First-principles data

compound, space group, system, method, remark, result
trigonal ordered Sn₀.₂₅Si₀.₇₅, No. 156, -, PBEsol, -, lowest zone-center optical phonon frequency (negative if imaginary) 63.70 cm-1
hexagonal CoPd, No. 187, -, PBEsol, -, lowest zone-center optical phonon frequency (negative if imaginary) 143.3 cm-1
K2PtC2, P-3m1, +1.5% biaxial strain in the (11-20) plane, PET-OMat-S (machine-learned potential), -, lowest zone-center optical phonon frequency (negative if imaginary) 46.37 cm-1
KNaH2S2, Pm, -, r2SCAN, -, lowest zone-center optical phonon frequency (negative if imaginary) 58.36 cm-1; mean high-frequency relative permittivity 2.879; mean long-wavelength refractive index 1.697
ZrPI, -, two-dimensional structure, LDA, -, lowest zone-center optical phonon frequency (negative if imaginary) 92.52 cm-1
orthorhombic Sc₂PbHfO₆, No. 31, -, MACE-MPA-0 (machine-learned potential), -, lowest zone-center optical phonon frequency (negative if imaginary) 68.40 cm-1
purple gold (AuAl₂), -, "uniaxial ε_[001] = +1.6%, ε⊥ = 0", PBE, -, lowest zone-center optical phonon frequency (negative if imaginary) 210.8 cm-1
RePtNiGa, F-43m, -, MACE-MPA-0 (machine-learned potential), not the ground state, lowest zone-center optical phonon frequency (negative if imaginary) 88.18 cm-1
cubic Ag₃Sn, No. 221, -, MACE-MPA-0 (machine-learned potential), -, lowest zone-center optical phonon frequency (negative if imaginary) 71.39 cm-1
wurtzite GaSb, No. 186, -, PW91, -, lowest zone-center optical phonon frequency (negative if imaginary) 38.83 cm-1
PtCuAl3, P3m1, -, r2SCAN, -, lowest zone-center optical phonon frequency (negative if imaginary) 117.9 cm-1
InPO4, Cmmm, -, MACE-MPA-0 (machine-learned potential), -, lowest zone-center optical phonon frequency (negative if imaginary) -36.41 cm-1